PBEsol on r²SCAN+rVV10 geometries gives a free-standing (100) film of 6 cation layers cut from polar orthorhombic (Pca21) Hf0.5Zr0.5O2 (polar axis c, Hf and Zr in alternate planes, 1×2 cell, bare, doped with 2 N for O and 1 O vacancy per 51 Å² cell, dopants in the outermost cation layer at the face with the lower vacuum level before doping) (remark: the same calculation in r2SCAN+rVV10 missed its lab check; the doped film is only metastable; the doped film is only metastable with the dopants in the middle) a dopant segregation energy ΔE_seg from the middle of the film (negative when favoured) of -0.359 eV per N.
one-shot HSE06 on r²SCAN+rVV10 orbitals and geometries gives a free-standing (001) film of 6 cation layers cut from monoclinic (P21/c) HfO2 (2×1 cell, bare, doped with 2 N for O and 1 O vacancy per 53 Å² cell, dopants in the second cation layer) (remark: the same calculation in r2SCAN+rVV10 missed its lab check) a dopant segregation energy ΔE_seg from the middle of the film (negative when favoured) of -0.004 eV per N.